Calculated properties

[transition-state theory on optB88-vdW//r²SCAN+rVV10] methylated amorphous SiO2 (a model of SiOCH), with 2.8 Si-CH3 and 1.4 OH per nm², reaction O-H* + HfCp(NMe2)3 → O-Hf(NMe2)3* + CpH (HfCp(NMe2)3 = (cyclopentadienyl)tris(dimethylamido)hafnium), 1.45 nm² cell, gas at 10 Pa (remark: r2SCAN+rVV10 missed its lab check on sticking probabilities; one patch of a glass that a learned potential made; the slab may have a lower form; with estimated vibrations): log10 of net reaction events per site per second at 150 °C, disregarding competing reactions = -1.4, log10 of net reaction events per site per second at 250 °C, disregarding competing reactions = -1.8, log10 of net reaction events per site per second at 350 °C, disregarding competing reactions = -2.0, log10 of net reaction events per site per second at 450 °C, disregarding competing reactions = -2.2